DFT results

[ωB97M-V/C-PCM//B3LYP-D4] the aqueous cleavage of the Ge-H bond of GeH3-H by OH⁻ with N(CH3)4⁺, 3 further explicit waters, etchant at 1 mol/L, its parts already together, associative path (remark: this method missed its lab check): Gibbs energy of the reactant complex relative to the separated reactants (25 °C) = 29.4 kJ/mol, Gibbs energy of the first intermediate relative to the separated reactants (adduct, 25 °C) = 107.6 kJ/mol, Gibbs energy of the second intermediate relative to the separated reactants (with the bond broken and a new group on the center, 25 °C) = 99.2 kJ/mol, Gibbs energy of the product complex relative to the separated reactants (25 °C) = 9.7 kJ/mol
[r2SCAN meta-GGA] a-InGaZnO (In:Ga:Zn = 10:1:1), O atom (bonded to 4 In; 3.80 Å from the defect) at two interstitial H from a split H2 (charge 0; as one H on metal and a hydroxyl; the metals nearest to either H are In at 1.9 Å, In at 2.0 Å, In at 2.5 Å, In at 2.6 Å and In at 2.7 Å) (remark: not checked against measurements; a learned potential made the glass; with the core hole its sign may differ): initial-state O 1s binding-energy shift (relative to its element's mean in the defect-free film) = -0.11 eV, initial-state O 1s binding-energy shift (relative to the same atom without the defect) = 0.14 eV
[ωB97M-V//ωB97X-D3(BJ)] gas-phase dissociation VCpF⁺ → VF + Cp⁺ (remark: not checked against measurements; unsure, as CCSD(T) disagrees): dissociation energy at 0 K = 5.61 eV
[r²SCAN+rVV10] TiO2 with an amorphous structure, one triplet O2 molecule, at one cell's bottleneck, in a ring of 6 Ti and 6 O atoms, centred 1.53 Å from the nearest atom of the undisturbed glass, closest contact O to O 2.27 Å, at the transition state (remark: a learned potential made the glass; bonds of the glass change; the search can miss sites where the gas takes an electron or reacts; a lower path may be missing): Bader charge of the molecule = -0.26 e, share of the free molecule's spin that stays on it = 0.84, bond length in the molecule = 1.245 Å, largest displacement of an atom of the glass = 0.93 Å, strain energy of the glass = 1.76 eV
[r2SCAN meta-GGA] vacancy-compensated N-doped tetragonal Hf0.5Zr0.5O2 (P42/nmc), with N on 3.12% of anion sites and vacancies on 1.56% of O sites, coherent with the (111) plane of the polar phase at +2% biaxial strain, in its own most stable orientation, one SQS supercell (Hf16Zr16O61N2) (remark: not checked against measurements; the tetragonal cell is distorted, and is tetragonal only on average): shortest edge of the pseudocubic cell = 5.114 Å, middle edge of the pseudocubic cell = 5.127 Å, longest edge of the pseudocubic cell = 5.219 Å
[RPBE] V at the Σ5 (310)[001] symmetric tilt grain boundary in fcc Cu, one solute atom per 0.81 nm² (remark: only its sign in r2SCAN was checked against measurements): Rice-Wang change in the work of separation per solute atom (negative if embrittling) (solute at its most stable site on either fracture surface) = 0.30 eV
[r²SCAN on HSE06 geometries] MgO (Fm-3m, No. 225), nitrogen substituting for oxygen paired with nitrogen substituting for oxygen (NO–NO), charge +1, spin 1/2, about D2h symmetry, nucleus: N with 1 N at 1.47 Å and 4 Mg at 1.97 to 2.25 Å, part of the defect and with the most spin, mean of 2 alike (remark: this charge is never the stable one; in a test radical the isotropic part was over 25% off the all-electron value): isotropic ¹⁴N hyperfine coupling a = 24.5 MHz, axial ¹⁴N hyperfine coupling b (A∥ = a + 2b) = 22.4 MHz
[r²SCAN+rVV10 on rescaled rev-vdW-DF2 geometries] Ti in place of one Al atom 2.9 Å below the Al-terminated NiAl(100) surface (remark: the same calculation in rev-vdW-DF2 missed its lab check on pure metals): segregation energy (from the like site 5.7 Å deep, negative if this site is favored) = -0.17 eV